Calculated properties

Within rev-vdW-DF2, the elementary step CH$_2$CH(CH$_2$)O* + * → CH$_2$CH(CH)O* + H* on Rh(100) is found to have a d(C–H) at the transition state for the bond being cleaved of 1.59 Å, a magnitude of the TS imaginary frequency with the slab atoms held fixed of 806 cm⁻¹, a net Bader charge of the adsorbate at the transition state of -0.66 e and a zero-point energy correction to the forward activation energy of -0.14 eV.

the reaction MoH2(EtCp)2* → MoH2(cyclo[C(CH2CH2)CHCHCHCH])(EtCp)* + H* on Mo(110) precovered with 9.1 CO per nm² (supercell area of 1.75 nm²) was studied in rev-vdW-DF2 (remark: the barrier may be far too high, as the path may not begin at the reactant's lowest pose), where its d(C–H) at the transition state for the bond being cleaved equals 1.64 Å, its magnitude of the TS imaginary frequency with the slab atoms held fixed equals 732 cm⁻¹, its net Bader charge of the adsorbate at the transition state equals -0.50 e and its zero-point energy correction to the forward activation energy equals -0.07 eV.

Within rev-vdW-DF2, the reaction Ru(dmpd)2* → Ru(CH3C(CH2)CHC(CH2)CH2)(dmpd)* + H* on Ru(10-15) precovered with 11.8 H per nm² (1.69 nm² cell, dmpd: 2,4-dimethylpentadienyl) is found to have a d(C–H) at the transition state for the bond being cleaved of 1.61 Å, a magnitude of the TS imaginary frequency with the slab atoms held fixed of 750 cm⁻¹, a net Bader charge of the adsorbate at the transition state of -0.57 e and a zero-point energy correction to the forward activation energy of -0.15 eV.

the reaction Ir(CH2CHCHCH2)(Cp)* → Ir(cyclo[CCHCHCHCH])(CH2CHCHCH2)* + H* on Ir(111) precovered with 5.6 NH per nm² (supercell area of 1.61 nm²) was studied in rev-vdW-DF2 (remark: the layer has a lower arrangement that the search missed; counts from the reactant's rearranged layer; the top may be too high, as its layer is in a higher form than the reactant's; the search may have missed a lower arrangement of the layer), where its d(C–H) at the transition state for the bond being cleaved equals 1.42 Å, its magnitude of the TS imaginary frequency with the slab atoms held fixed equals 544 cm⁻¹, its net Bader charge of the adsorbate at the transition state equals -0.09 e and its zero-point energy correction to the forward activation energy equals -0.18 eV.